Computed values

| Compound | Symmetry | System | Method | Remark | Result | experiment |
|---|---|---|---|---|---|---|
| B4N3P | P3m1, No. 156 | (11-20) surface plane, 5.4 Å thick layer | DFT (LDA) | - | EA 4.23 eV | - |
| Mg2Zn5O7 | R3m | - | HSE06+D3(BJ) | - | calculated largest spacing between adjacent energy levels near the Fermi level 2.746 eV; calculated energy separation between the highest filled and lowest empty states 2.746 eV | - |
| Si3C2Ge | Imm2 | (100) surface, 6.4 Å film | DFT-r2SCAN | - | ionization energy 5.32 eV | - |
| SnSb2Te4 | - | two-dimensional structure | DFT-PBEsol | - | calculated largest spacing between adjacent energy levels near the Fermi level 0.582 eV; calculated energy separation between the highest filled and lowest empty states 0.582 eV | - |
| diplatinum silicide (Pt2Si) | I4/mmm, No. 139 | (101) surface plane, 9.9 Å thick layer | DFT-PBEsol | - | near-Fermi-level density of states (DOS, window half-width ≈ 0.2 eV) 0.309 states/eV per atom | - |
| Ti3C2Si | P63/mmc | N substituting for C, 1 in 16 | DFT-r2SCAN | - | lattice parameter a 3.061 Å; lattice parameter c 17.68 Å; average bond length at the dopant site (6 nearest neighbors) 2.126 Å; relative change in volume per atom -0.411 % | - |
| B2AsSb | R3m, No. 160 | - | MACE-MPA-0 (machine-learned potential) | - | volume 16.2 Å3/atom | - |
| 2H-tin disulfide | - | two-dimensional structure, number of layers: 4 | PBE0@PBE | - | EA 4.67 eV | SnS2 (P-3m1): electron affinity 4.16 eV (single crystal, 300 K, slight surface contamination, possible band bending, XPS and IPES) |
| beta-GaAlO3 | - | - | BLYP | - | average electron effective mass 0.32 m_0 | - |
| nickel (Ni) | - | - | DFT-PBE | - | near-Fermi-level density of states (DOS, window half-width ≈ 0.4 eV) 1.496 states/eV per atom; spin polarization P close to the Fermi level -65.77 %; largest single-site spin moment (m_max) 0.648 μB | ordered moment 0.6 μB (fcc, for Ni, 0 K, neutron diffraction) |
| zirconium trialuminide (ZrAl3) | C2/m, No. 12 | V(Zr) (q = 0) center, 32-atom host supercell, Al-rich regime | LAK | doubtful: it includes the strain energy of another functional's geometry | energy of formation 0.97 eV | - |
| Si8C7Ge | Pm, No. 6 | As(C) center (site 5 of 7), 14.3% As doping | DFT-PBE | - | near-Fermi-level density of states (DOS, window half-width ≈ 0.4 eV) 0.100 states/eV per atom | - |